When TiO2:Al (rutile, 2 Al_Ti + 1 V_O in 8 f.u.) (min-energy config. found, (101) film, 50% of full strain to RuO2 lattice, SG P1, ideal rutile axes) is calculated with r²SCAN+rVV10 (remark: not checked against measurements; the film keeps a shear from its dopants' order), the lattice constant a is 4.550 Å, the cell length b is 4.501 Å and the lattice constant c is 2.957 Å.
When an ordered alloy with V on 1 of 16 Mo sites in Mo in Im-3m (neutral Mo15V cell of symmetry Pm-3m, in tension along [100], other stresses relaxed) is calculated with DFT (r2SCAN), the bond length d of the most stretched Mo–Mo pair at a tensile strain of 12.5% is 3.588 Å, the bond length d of the most stretched Mo–Mo pair at a tensile strain of 15% is 3.707 Å and the bond length d of the most stretched Mo–Mo pair at a tensile strain of 17.5% is 3.850 Å.
We ran harmonic transition-state theory on RPBE//rev-vdW-DF2 on the reaction H2O* → OH* + H* on Si-terminated PtSi(011) (axes b < a < c) precovered with 15.8 Si per nm² (A = 1.58 nm²) (remark: the surface itself rearranges; the search may have missed a lower arrangement of the layer) and found that its log10 of the probability of reaction per surface impingement from the gas at 300 °C is -5.0.
We ran r²SCAN+rVV10 on initially unpassivated InP(110) with bromine adsorbed to an areal density of 12.2 atoms/nm² (cell area 1.47 nm²) (remark: a rebuilt layer, which a real surface needn't reach; from a provisional projection) and found that its mean In–P back-bond ICOHP on the unmodified surface (bonds that stay intact, surface In later lifted and bonded to 3 added Br) is -4.81 eV and its bond-averaged ICOHP after modification between a lifted surface In bound to 3 added Br and the P neighbours to which it is still back-bonded is -3.69 eV.